| Formula | Symmetry | Method | Result |
|---|---|---|---|
| MgCdTe2 | R3m | PBE0@PBE | calculated direct gap E_g,dir 2.618 eV |
| YBiGa2O6 | R3 | r2SCAN | orientationally averaged effective hole mass (harmonic average) 1.911 mₑ |